Computed values

AgGa$_6$Al$_2$ (P$\bar{6}$m2)
functional: r2SCAN
average atomic basin volume of silver from Bader analysis: 17.8 Å³
average atomic basin volume of gallium from Bader analysis: 17.9 Å³
average atomic basin volume of aluminum from Bader analysis: 15.1 Å³

SrSn$_2$Bi$_2$ (P2$_1$/m)
functional: r2SCAN+rVV10
average atomic basin volume of strontium from Bader analysis: 20.9 Å³
average atomic basin volume of tin from Bader analysis: 29.8 Å³
average atomic basin volume of bismuth from Bader analysis: 38.5 Å³